First-principles data

[rev-vdW-DF2//r2SCAN+rVV10] amorphous SiO2 film surface with an areal OH density of 4.1/nm², reaction O-H* + MoOCl4 → O-MoOCl3* + HCl at a full inhibitor layer of butylphosphonic acid (bound by BuPO3H2 + OH* → PC4H10O3* + H2O; 3.4 per nm²), less one molecule per cell,, supercell area of 1.45 nm² (remark: not checked against measurements; one patch of a glass that a learned potential made; the slab has a lower form): ΔETS (vs. separated reactants) = 0.96 eV, activation barrier relative to the adsorbed state = 2.18 eV, TS energy on the inhibited surface relative to that on the uninhibited surface, each at its best site = 1.24 eV, adsorbed-product state energy with respect to the isolated reactants = 0.10 eV, reaction energy including product desorption, relative to the separated reactants = 0.22 eV